DFT results

Calculations on TiMnH [R3] with DFT-r2SCAN yield a bulk elastic modulus of 81 GPa.